DFT results

G0W0 with the Bethe-Salpeter equation (from r2SCAN) run on Li2BaSnS4 [No. 121] finished: calculated optical bandgap at the G0W0/BSE level = 3.98 eV, lowest direct excitonic transition energy from G₀W₀ and the Bethe–Salpeter equation = 3.98 eV, calculated E_b of the optical-gap exciton = 0.35 eV [measured: band gap 3.07 eV (tetragonal)]
G0W0 with the Wannier-Mott model (from r2SCAN) run on KTmZrSe4 [Pnma] (remark: with the binding by the Wannier-Mott model; 4f levels left out) finished: calculated optical bandgap at the G0W0/BSE level = 1.85 eV, lowest direct excitonic transition energy from G₀W₀ and the Bethe–Salpeter equation = 1.85 eV
G0W0 with the Bethe-Salpeter equation (from r2SCAN) run on ScClF2 [No. 63] finished: calculated optical bandgap at the G0W0/BSE level = 6.01 eV, lowest direct excitonic transition energy from G₀W₀ and the Bethe–Salpeter equation = 6.09 eV, calculated E_b of the optical-gap exciton = 1.66 eV
G0W0 with the Wannier-Mott model (from r2SCAN) run on Ac2MgHfS6 [No. 14] (remark: estimated for the indirect exciton, with the direct one at 3.50 eV, and with the binding by the Wannier-Mott model) finished: calculated optical bandgap at the G0W0/BSE level = 3.33 eV
G0W0 with the Bethe-Salpeter equation (from r2SCAN) run on LiMg3InO5 [No. 63] (remark: estimated for the indirect exciton, with the direct one at 5.49 eV) finished: calculated optical bandgap at the G0W0/BSE level = 4.84 eV
G0W0 with the Wannier-Mott model (from r2SCAN) run on MgAl2SiP4 [No. 121] (remark: with the binding by the Wannier-Mott model) finished: calculated optical bandgap at the G0W0/BSE level = 2.47 eV, lowest direct excitonic transition energy from G₀W₀ and the Bethe–Salpeter equation = 2.47 eV
G0W0 with the Bethe-Salpeter equation (from r2SCAN) run on CaB4O7 [No. 31] (remark: estimated for the indirect exciton, with the direct one at 9.74 eV) finished: calculated optical bandgap at the G0W0/BSE level = 9.36 eV
G0W0 with the Bethe-Salpeter equation (from r2SCAN) run on Cs3TlW2S8 [No. 7] finished: calculated optical bandgap at the G0W0/BSE level = 2.72 eV, lowest direct excitonic transition energy from G₀W₀ and the Bethe–Salpeter equation = 2.73 eV, calculated E_b of the optical-gap exciton = 0.81 eV
G0W0 with the Bethe-Salpeter equation (from r2SCAN) run on Sr3(AsO4)2 [No. 166] finished: calculated optical bandgap at the G0W0/BSE level = 6.59 eV, lowest direct excitonic transition energy from G₀W₀ and the Bethe–Salpeter equation = 6.64 eV, calculated E_b of the optical-gap exciton = 0.73 eV
G0W0 with the Bethe-Salpeter equation (from r2SCAN) run on Cs(H2S)(SeH) [Cm] finished: calculated optical bandgap at the G0W0/BSE level = 4.37 eV, lowest direct excitonic transition energy from G₀W₀ and the Bethe–Salpeter equation = 4.39 eV, calculated E_b of the optical-gap exciton = 1.17 eV
G0W0 with the Wannier-Mott model (from r2SCAN) run on chalcopyrite LiGaTe2 [I-42d] (remark: estimated for the indirect exciton, with the direct one at 2.99 eV, and with the binding by the Wannier-Mott model) finished: calculated optical bandgap at the G0W0/BSE level = 2.90 eV [measured: band gap 2.31 eV (chalcopyrite)]
G0W0 with the Bethe-Salpeter equation (from r2SCAN) run on Hf5Sn7O24 [P1] finished: calculated optical bandgap at the G0W0/BSE level = 4.96 eV, lowest direct excitonic transition energy from G₀W₀ and the Bethe–Salpeter equation = 5.03 eV, calculated E_b of the optical-gap exciton = 0.29 eV
G0W0 with the Bethe-Salpeter equation (from r2SCAN) run on CaAl2ThO6 [No. 51] finished: calculated optical bandgap at the G0W0/BSE level = 6.56 eV, lowest direct excitonic transition energy from G₀W₀ and the Bethe–Salpeter equation = 6.57 eV, calculated E_b of the optical-gap exciton = 0.42 eV
G0W0 with the Wannier-Mott model (from r2SCAN) run on BSe [No. 186] (remark: estimated for the indirect exciton, with the direct one at 3.90 eV, and with the binding by the Wannier-Mott model) finished: calculated optical bandgap at the G0W0/BSE level = 2.84 eV
G0W0 with the Bethe-Salpeter equation (from r2SCAN) run on RaBa3SrO(O2)4 [No. 129] finished: calculated optical bandgap at the G0W0/BSE level = 4.14 eV, lowest direct excitonic transition energy from G₀W₀ and the Bethe–Salpeter equation = 4.14 eV, calculated E_b of the optical-gap exciton = 0.59 eV
G0W0 with the Bethe-Salpeter equation (from r2SCAN) run on Cs2MgTe2 [No. 132] finished: calculated optical bandgap at the G0W0/BSE level = 3.59 eV, lowest direct excitonic transition energy from G₀W₀ and the Bethe–Salpeter equation = 3.59 eV, calculated E_b of the optical-gap exciton = 0.29 eV